DFT results

We ran DFT (PBEsol) on the (010) surface of Si4C3Ge (Cm) (8.1 Å film) and found that its computed lowest direct bandgap is 0.836 eV. We ran HSE06@PBE on scheelite-type WBaO₄ (001) (I4₁/a, No. 88) (6.5 Å film) and found that its computed lowest direct bandgap is 6.398 eV. We ran HSE06 hybrid DFT on a free-standing 2D crystal of PtS₂ (P-3m1, No. 164) (1 layer) and found that its computed lowest direct bandgap is 2.837 eV. When a free-standing 2D crystal of bulk Janus 3R-MoSSe (1 layer) is calculated with TPSS, the computed lowest direct bandgap is 1.599 eV. When BiBaNa (10-10) (P-62m, No. 189) (22.3 Å film) is calculated with HSE06@PBE, the computed lowest direct bandgap is 0.805 eV. In the lab, In0.2Ga0.8As (alloy, F-43m) shows a band gap of 1.13 eV (film, 300 K, direct, epitaxial single crystal on (100) GaAs, n = 1e17 to 1e18 cm-3, electroreflectance). We ran HSE06 hybrid DFT on ordered In₀.₂Ga₀.₈As (I-4, No. 82) and found that its computed lowest direct bandgap is 1.072 eV. In the lab, GaP0.5As0.5 (alloy, F-43m) shows a smallest direct gap of 2.04 eV (polycrystal, 1e+17 carriers per cm³, 300 K, electroreflectance). We ran PBE0@PBE on ordered GaP₀.₅As₀.₅ (11-20) (P3m1, No. 156) (5.9 Å film) and found that its computed lowest direct bandgap is 2.813 eV. Experimentally, bulk InF3 (R-3c) has a band gap of 8.2 eV. We ran HSE06@PBE on the (11-20) surface of InF3 (R-3c) (13.5 Å film) and found that its computed lowest direct bandgap is 5.154 eV.